At the PBEsol level, the (001) surface of PdF2 (Pa-3) (5.3 Å film) (remark: doubtful: the cells may differ in a second way, such as a distortion that only some of them made, so their differences needn't come from the stated change) shows a mean nearest-neighbor separation of 1.994 Å, a slab thickness between the outermost nuclei of 4.217 Å and a minimum distance between any two atoms of 1.991 Å.
At the PBE level, the (0 1 0) surface plane of Ba2LaTaO6 (C2/m, no. 12) (thickness t = 6.1 Å) shows an electron affinity χ of 2.39 eV.
According to PBEsol+D3, the (010) surface of LiInF4 (Pbcn) (5.9 Å film) has an electron affinity χ of 4.59 eV.
At the PBE level, MnNiAlSi (F-43m, no. 216) shows a computed energy gap of 0.00 eV.